DFT results

crystal, space group, case, method, remark, result
hexagonal Hf5Pd3, P63/mcm, (10-10) slab, DFT (r2SCAN), -, E_vac − EF 4.41 eV
monoclinic Mg12TcAs5N18, Cm, -, r2SCANh, -, formation energy per atom -0.65 eV per atom
triclinic Ba7Sr16MgFe16N32, P1, -, DFT (r2SCAN), -, calculated density 4.60 g/cm^3; E_compound − E_competing phases 44 meV atom⁻¹; atomisation energy per atom 4.44 eV per atom
monoclinic ordered WTe0.5Se1.5, Pm, -, r2SCAN+rVV10, -, net spin moment 0.00 Bohr magnetons per atom
tetragonal KIr2B2, I4/mmm, -, r2SCAN+rVV10, -, elastic shear modulus 46 GPa; E-modulus 116 GPa
RhCu9Al8, P2/c, -, DFT (r2SCAN), -, bulk modulus 145 GPa
rhombohedral Y3Pd4, R-3, (14-50) slab, DFT (r2SCAN), -, E_vac − EF 3.52 eV
monoclinic SrBi7Cu7RuO8Se8, Pm, -, DFT (r2SCAN), -, calculated density 8.34 g/cm^3; E_compound − E_competing phases 46 meV atom⁻¹; atomisation energy per atom 3.75 eV per atom
Fe15Co12Cu2Ga3, R-3m, (10-14) surface, DFT (r2SCAN), -, meta-GGA (r2SCAN) adsorption energy for *H -0.69 eV; meta-GGA (r2SCAN) adsorption energy for *N -0.88 eV; r2SCAN-calculated ΔΔE_ads(H − N) 0.19 eV
tetragonal TbFeSi, P4/nmm, compare: mixture, DFT (PBEsol), 4f levels left out, PBEsol equilibrium volume 17.19 Å³/atom; PBEsol formation enthalpy ΔHf at 0 K -0.690 eV per atom
ScClF2, Cmmm, -, HSE06+D3, -, mean atomic volume 20.0 Å³/atom
tetragonal HgBeS2, I-42d, -, DD-RSH-CAM with spin-orbit coupling, -, theoretical DD-RSH-CAM minimum direct gap minus fundamental gap 0.00 eV
monoclinic Li2ZnGeSe2S2, C2, -, r2SCAN+rVV10, -, bulk modulus 44 GPa
triclinic GdZr7O15F, P1, -, DFT (r2SCAN), -, calculated density 6.01 g/cm^3; E_compound − E_competing phases 30 meV atom⁻¹; atomisation energy per atom 7.40 eV per atom
triclinic Cs8LiZn10AsS16, P1, -, DFT (r2SCAN), -, calculated density 4.05 g/cm^3; E_compound − E_competing phases 33 meV atom⁻¹; atomisation energy per atom 3.12 eV per atom
Pd4AgHg3, Cmmm, -, DFT (r2SCAN), +0.52 eV on another face, r2SCAN-calculated ΔΔE_ads(H − S) 0.31 eV
orthorhombic Be3SeS2, Pmn21, -, hybrid DFT (HSE06), -, theoretical band gap 3.03 eV
Mg2TaN3, C2/c, -, DFT (r2SCAN), -, theoretical minimum direct band gap 2.74 eV
telluropalladinite (Pd9Te4), -, -, RPBE, on (110), double-layer capacitance (RPBE) 13.6 μF/cm²; E_pzc from RPBE -0.09 V
monoclinic K4Sc14Se21, C2/m, -, DFT-LDA, -, net spin moment 0.00 Bohr magnetons per atom
cubic SnO2, Pa-3, -, "the study of doping limits (r2SCAN, against HSE06's band edges)", -, EF − EV at the p-type doping limit 1.30 eV; n-type doping limit below the conduction band minimum -2.32 eV
trigonal Li13MgScZr6N14, P3, -, DFT (r2SCAN), -, calculated density 4.20 g/cm^3; E_compound − E_competing phases 15 meV atom⁻¹; atomisation energy per atom 4.94 eV per atom
rhombohedral ordered Ge0.25Si0.75, R-3m, (01-18) slab, r2SCAN+rVV10, -, γ_surf 1.50 J/m2
Ta22TlGa5SnC16, R3m, -, DFT (r2SCAN), -, elongation of the equilibrium crystal habit 1; particle flatness (Wulff model) 6.9; area fraction of the dominant facet family in the Wulff shape 78 %; weighted surface energy of the Wulff shape 0.79 J/m2; E_f of a 5 nm nanoparticle -0.459 eV per atom; degree of sphericity of the equilibrium crystal habit 0.53
triclinic Li3MgZnAl7Sb4Te8, P1, -, r2SCAN+rVV10, -, elastic shear modulus 18 GPa; E-modulus 47 GPa
RaRhCu, Imma, -, DFT (PBEsol), -, theoretical band gap 0.00 eV
GdY6HfSi8O28, P1, -, hybrid DFT (HSE06), -, theoretical minimum direct band gap 1.31 eV
triclinic NaSiBO4, P1, -, DFT (r2SCAN), -, calculated density 2.91 g/cm^3; E_compound − E_competing phases 13 meV atom⁻¹; atomisation energy per atom 6.04 eV per atom
tetragonal Li4NH, I41/a, -, DFT (r2SCAN), -, bulk modulus 47 GPa
rhombohedral Pb2Sc6N3S2, R-3m, -, DFT (r2SCAN), -, calculated density 6.07 g/cm^3; atomisation energy per atom 5.53 eV per atom; N(EF) 0.301 per eV per atom
rhombohedral Ti3NbO6, R3, (11-20) slab, DFT (r2SCAN), -, γ_surf 1.49 J/m2
SrLaAlO4, I4mm, -, "r2SCAN, without spin-orbit coupling, over all directions", -, conduction-band effective mass 0.70 m0